| Formula | System | Theory | Remark | Result |
|---|---|---|---|---|
| cleavage of SiH2I2* into SiH2I* + I* on a δ-Ni2Si(100) slab (cell axes b < a < c) terminated by Ni and pre-covered by 13.4 Si per nm² | lateral cell area: 1.05 nm² | rev-vdW-DF2 | not checked against measurements; the surface itself rearranges | surface reaction energy ΔE, each adsorbate in its own cell -1.59 eV |
| silicon (Si) | N_Si-C_Si associate, spin-polarized, total moment 1 μB at charge state 0 and 0 μB at charge state -1 | hybrid DFT (HSE06) | - | configuration coordinate displacement ΔQ for the 0/-1 transition 0.87 amu^½ Å; largest shift in atomic position between the relaxed 0 and -1 charge states 0.08 Å |
| hydrogenated amorphous silicon carbon nitride (SiCN:H) with 21 at.% H (model composition Si46N32C26H28) | reaction Si-H + HBr → Si-Br + H2 of one molecule with one Si-H bond, at one 1.49 Å bond picked for a low transition state, with the attacked Si bonded to H at 1.49, N at 1.81, C at 1.94 and C at 2.13 Å, and the leaving H to 1 Si | PBE0-D3(BJ) on r2SCAN+rVV10 geometries | barely checked against measurements; the glass is a bond-switching model; this glass's gap and easiest reactions may be those of defects; probably about 0.2 eV too low, to judge by coupled cluster on molecules; the highest of 2 saddles | energy of the transition state with respect to the separated reactants (free molecule and glass) 0.09 eV; transition-state energy above the molecule's lowest state beside the bond 0.72 eV |
| water-induced Ge–Ge bond scission in the Ge(GeH3)(OH)2-GeH3 cluster model of germanium in aqueous solution | without additional explicit water molecules, etchant 1 mol L⁻¹, direct path (no adduct) | PBE0-D3(BJ)/SMD//B3LYP-D4 | this method missed its lab check; the change with temperature is unreliable; ωB97M-V's barriers for Ge and SiGe are far above those from measured etch rates | base-10 logarithm of the per-bond Eyring rate (s⁻¹) in neat water at 80 °C -12.0; base-10 logarithm of the per-bond Eyring rate (s⁻¹) in neat water at 160 °C -8.2 |
| antipolar orthorhombic (Pbca) Hf0.5Zr0.5O2 with Sr on 6.25% of the cation sites and Ta on 12.5% of the cation sites | stress-free, one quasi-random Hf13Zr13Ta4Sr2O64 cell | r2SCAN+rVV10 | not checked against measurements | shortest axis of the pseudocubic unit cell 5.026 Å; middle pseudocubic lattice parameter 5.081 Å; longest cell edge in the pseudocubic setting 5.254 Å |
| gas-phase dissociative electron attachment e⁻ + SiF2(OtBu) → SiF2⁻ + OtBu | - | CCSD(T)//ωB97X-D3(BJ) | not checked against measurements | thermochemical threshold at 0 K 2.73 eV |
| V_O near the HfO2/Si(001) interface | 1.1 Å into the amorphous HfO2 from interface 1, the upper (001) face of Si against HfO2, total charge 0, reaction: the O vacancy + H2 → 2 H on its cations | DFT (r2SCAN) | one path at one site in one model; the bonds that change differ from those named; more than one step, with one saddle converged; not checked against measurements | TS energy referenced to the separated reactants, neutral site and gas-phase H2 0.94 eV |
| melt-quenched amorphous InGaZnO4 (quench rate 3 K/ps) | In atom (bonded to 5 O at 2.09 to 2.20 Å), defect-free quenched configuration #6 | LAK on r2SCAN geometries | such values missed their lab check, which had only other elements; a learned potential made the glass | ¹¹⁵In quadrupolar coupling constant C_Q 292 MHz |
| aluminum nitride (AlN) | Zn_Al-Ga_Al associate, charge 0, spin 1/2, about Cs symmetry, nucleus: N with 3 Al at 1.90 Å and 1 Zn at 2.21 Å, with the most spin | r2SCAN on HSE06 geometries | in a test radical the isotropic part was over 25% off the all-electron value | ¹⁴N isotropic hyperfine coupling constant 32.4 MHz; nitrogen-14 anisotropic hyperfine parameter (A∥ − a)/2 25.7 MHz |
| reaction H2* + Cl* → HCl* + H* on Ni/Si-terminated NiSi(111) precovered with 6.9 Cl per nm² | lateral cell area: 1.16 nm² | RPBE//rev-vdW-DF2 | the layer rearranges into a higher form than its reference, and a lower one may exist | E_a relative to separately adsorbed reactants 1.13 eV; reverse barrier referenced to the products adsorbed separately 0.69 eV |
| 2H-molybdenum disulfide | N_S-Cl_S associate, 2H polytype, at the measured lattice, charge 0, C3v symmetry, local vibrational mode: the highest of 3, 2-fold degenerate | hybrid DFT (HSE06) | - | harmonic vibrational frequency 595 cm^-1 |
| zinc oxide (ZnO) | V_O-Ag_Zn associate, Q = +2, S = 1/2, point group ~Cs | hybrid DFT (HSE06) | - | net spin magnetization summed over all Ag sites 0.40 electrons; net spin magnetization summed over all O sites 0.58 electrons; net spin magnetization summed over all Zn sites 0.02 electrons |
| c-boron nitride | vanadium atom occupying a boron lattice site, charge -1, spin 3/2, about C3v symmetry, nucleus: V with 4 N at 1.85 to 1.86 Å, part of the defect and with the most spin | DD-PBE0 on HSE06 geometries | not checked against measurements | ⁵¹V quadrupolar coupling constant 10.2 MHz |
| a parallel bilayer of MoGe2N4 sliding from AbBcBbA BcCaCcB to AbBcBbA CaAbAaC stacking | sites lettered from the bottom, anions in capitals | rev-vdW-DF2 | the same calculation in r2SCAN+rVV10 missed its lab check | width of a shear domain wall in the Frenkel–Kontorova model 6.31 nm |
| amorphous indium gallium zinc oxide with an atomic ratio of In:Ga:Zn = 1:1:4 | O atom (bonded to 1 In, 1 Ga and 1 Zn; to 1 In, 1 Ga and 2 Zn without the defect; 2.86 Å from the defect) at an O vacancy holding one H (charge +1; as H on metal; the missing O was bonded to 1 In and 2 Zn; nearest metals Zn at 1.7 Å, Zn at 1.7 Å, Zn at 2.8 Å, In at 3.0 Å and In at 3.3 Å) | HSE06 on r2SCAN geometries | such values missed their lab check; a learned potential made the glass; includes a lasting rearrangement of the glass | nuclear quadrupole coupling constant C_Q of ¹⁷O 3.60 MHz |
| Ru(Me-amd)2(CO)2 adsorbed on Ru(0001) | Me-amd: N,N'-dimethylacetamidinate | rev-vdW-DF2 | this method missed its lab check | E_ads (negative if bound) -4.72 eV; reaction energy of formation from solid ruthenium and the gases CH4, NH3, H2O and H2 8.43 eV |
| Ir(hfac)(CO)2 adsorbed on Ir(211) precovered with 1.1 hfac per nm² | 1.82 nm² cell, hfac: hexafluoroacetylacetonate | r2SCAN+rVV10//rev-vdW-DF2 | the same calculation in rev-vdW-DF2 missed its lab check on clean surfaces | E_ads (negative if bound) -4.74 eV |
| manganese-doped In2O3 (Ia-3) containing 9.5×10²⁰ cm⁻³ of substitutional Mn_In (3.12% of that sublattice) | periodically repeated neutral dopants, site with 6 O neighbors and point symmetry 2, r2SCAN lattice constants of the pristine host, no SOC | DFT (r2SCAN) | not checked against measurements; another form is close in energy, and other methods may prefer it | mean energy of the majority-spin Mn d level in the conduction band above the valence band edge 2.59 eV; bottom of the majority-spin Mn d level in the conduction band, above the valence band edge 2.57 eV; upper edge of the majority-spin Mn d band in the conduction band, above the VBM 2.62 eV; filling of the majority-spin manganese d level in the conduction band 0.0 %; Mn-projected weight of the spin-majority Mn d states in the conduction band 58 % |
| gaseous WO(NMe2)2 | name: bis(dimethylamido)oxotungsten | G0W0@ωB97X-D3(BJ)//ωB97X-D3(BJ) | not checked against measurements | binding energy of occupied level 13 counted down from the HOMO, degenerate levels counted once 16.1 eV; binding energy of occupied level 14 counted down from the HOMO, degenerate levels counted once 16.7 eV; binding energy of occupied level 15 counted down from the HOMO, degenerate levels counted once 20.5 eV; binding energy of occupied level 16 counted down from the HOMO, degenerate levels counted once 23.3 eV; binding energy of occupied level 17 counted down from the HOMO, degenerate levels counted once 26.9 eV; binding energy of occupied level 18 counted down from the HOMO, degenerate levels counted once 27.9 eV |
| gaseous ZrCl4(C2H4) | name: tetrachloro(ethylene)zirconium | G0W0@ωB97X-D3(BJ)//ωB97X-D3(BJ) | not checked against measurements | binding energy of occupied level 13 counted down from the HOMO, degenerate levels counted once 24.8 eV; binding energy of occupied level 14 counted down from the HOMO, degenerate levels counted once 25.1 eV; binding energy of occupied level 15 counted down from the HOMO, degenerate levels counted once 38.8 eV |
| gallium arsenide (GaAs) | S_As-Ga_As associate, charge 0, spin 1/2, about C1 symmetry, nucleus: As with 4 Ga at 2.45 to 2.49 Å, 3.94 Å from the atom with the most spin | hybrid DFT (HSE06) | sensitive to the k-mesh; the isotropic part lacks core polarization; in a test radical the isotropic part was over 25% off the all-electron value | Fermi contact hyperfine constant of ⁷⁵As 61.4 MHz; ⁷⁵As anisotropic hyperfine constant b (A∥ = a + 2b) 23.4 MHz |
| polar orthorhombic (Pca21) HfO2 with Ca on 6.25% of the cation sites and compensating vacancies on 3.12% of the O sites | (001) film at +2% biaxial strain, one quasi-random Hf30Ca2O62 cell, uniform polarization reversal with oxygen crossing the cation planes, through Pbcm | DFT (r2SCAN) | not checked against measurements | ΔE_sw (switching barrier) 170.7 meV per formula unit; energy of the switched state referenced to the as-built state, dopants staying on the same sites 0.0 meV per formula unit; P_s = ΔP/2 along the c axis 68.8 μC/cm2 |
| the reaction Mo(C6H6)2* → Mo(C6H6)* + C6H6* on Si-terminated tetragonal MoSi2(112) precovered with 6.1 Cl per nm² | 1.65 nm² cell | harmonic transition-state theory on rev-vdW-DF2 | this method missed its lab check on clean surfaces' barriers; the surface itself rearranges; includes a transfer of charge that depends on the cell, and is probably overstated; the barrier may be too high, as the path starts above the reactants' lowest state; the layer rearranges into a higher form than its reference, and a lower one may exist; the search may have missed a lower arrangement of the layer; may include a further rebuilding of the surface; only an estimate, as no saddle converged; may be too fast, as any rise to the separated fragments isn't counted | log10 k_f(200 °C) in s⁻¹ -14.9; log10 k_f(300 °C) in s⁻¹ -10.1; log10 k_f(400 °C) in s⁻¹ -6.8 |
| otherwise hydrogen-terminated Ge(110) surface | reaction F* + H* → HF(g) (recombinative desorption) at two bonded surface atoms (Ge-F and Sn-H), lateral cell area of 1.36 nm² | RPBE//r2SCAN+rVV10 | not checked against measurements | reaction energy with products at infinite separation 0.71 eV; ΔE_r to the adsorbed product state, prior to desorption 0.69 eV; desorption energy of the gaseous product 0.02 eV |